Computed values

HSE06 at r2SCAN's lattice gives a substitutional Ge impurity at the Y site neighboring a substitutional N impurity at the O site in cubic Y2O3 in Ia-3 (C1 geometry, q = 0) (remark: the defect has a further local mode, which wasn't calculated) a d(N–Ge) at the defect of 1.826 angstrom.